DFT results

| formula | space group | case | method | volume [Å³/atom] |
|---|---|---|---|---|
| tetragonal TaRhCoZn | No. 119 | pressure: 20 GPa | MACE-MPA-0 (machine-learned potential) | 13.0 |